[HSE] rhombohedral NaAgF6 (space group R-3), -1% uniaxial strain along [1-100]: calculated band gap E_g = 3.60 eV
[HSE] rhombohedral ScInSb2S6 (space group R3m): calculated band gap E_g = 1.16 eV
[DD-PBE0] monoclinic InGa3TeSe2S (space group Cm): calculated band gap E_g = 1.57 eV
[r²SCAN] CoBr3 (space group C2/m): calculated band gap E_g = 1.29 eV
[SG4] rhombohedral Pb3ZnSnTe5 (space group R3m), on the lattice of Pb3CdSnTe5: calculated band gap E_g = 0.00 eV
[OFR2] orthorhombic PtCu2Al4 (space group Cmmm): calculated band gap E_g = 0.00 eV
[GGA-PBEsol] cubic TiRhCu4 (space group F-43m): calculated band gap E_g = 0.00 eV
[HSE] HgZn3SeTe3 (space group Pmm2), +3.38% shear strain between [100] and [010]: calculated band gap E_g = 1.19 eV
[r²SCAN] Rb2TeS2F4 (space group C2/m): calculated band gap E_g = 1.87 eV
[HSE] PbGe3 (space group I-42d), on the lattice of SnGe3: calculated band gap E_g = 0.00 eV
[HSE] monoclinic TaNbGa2 (space group Pm): calculated band gap E_g = 0.00 eV
[LDA] cubic Ru4NiRh3P4 (space group P-43m): calculated band gap E_g = 0.00 eV
[B1WC] Ca2PdSe (space group R-3m): calculated band gap E_g = 0.91 eV
[LDA] trigonal AlB3P2As2 (space group P3m1), +2% biaxial strain in the (0001) plane: calculated band gap E_g = 0.00 eV
[GGA-PBEsol] tetragonal TaRu2Al (space group I-4m2): calculated band gap E_g = 0.00 eV
[HISS] Ti3NbC2N2 (space group Cmmm): calculated band gap E_g = 0.00 eV
[WC] tetragonal Ag2InAlSe4 (space group I-4): calculated band gap E_g = 0.53 eV
[HISS] tetragonal ZnCdGeSiAs4 (space group I-4) (remark: doubtful): calculated band gap E_g = 0.52 eV
[HSE] tetragonal Sc6CoNi3Zn2 (space group I4mm), -0.8% biaxial strain in the (001) plane: calculated band gap E_g = 0.00 eV
[r2SCAN0] tetragonal Rb2KTcO4 (space group I-4), at 7.5 GPa: calculated band gap E_g = 3.37 eV
[r2SCAN+D3(BJ)] monoclinic Nb2CdCl6 (space group C2/m): calculated band gap E_g = 0.00 eV
[evGW0@PBEsol] Na2PbCdCl6 (space group R3), +1% uniaxial strain along [1-100]: calculated band gap E_g = 5.56 eV
[HSE] germanane (GeH) (space group P-3m1): calculated band gap E_g = 1.81 eV
[LC-ωPBE] cubic Ba3MgO4 (space group Pm-3m): calculated band gap E_g = 6.84 eV
[r²SCAN] cubic YNiSb (space group F-43m): calculated band gap E_g = 0.40 eV
[HSE] tetragonal CsRb2VO4 (space group I-42m), at 2.5 GPa: calculated band gap E_g = 5.37 eV
[mTASK] Cs2P2SO5 (space group Imm2): calculated band gap E_g = 6.06 eV
[HSE12s] trigonal VTi2SiC4 (space group P3m1): calculated band gap E_g = 0.00 eV
[HSE] tetragonal BaY2O2 (space group I4/mmm): calculated band gap E_g = 0.00 eV
[WC] tetragonal NbRu2Pt (space group P4/mmm), +1.12% shear strain between [100] and [001]: calculated band gap E_g = 0.00 eV
[HSE12s+SOC] rhombohedral Zn5Se2Te3 (space group R3m): calculated band gap E_g = 1.35 eV
[HSE] CsZnGaF6 (space group P312), on the lattice of CsZnAlF6: calculated band gap E_g = 7.47 eV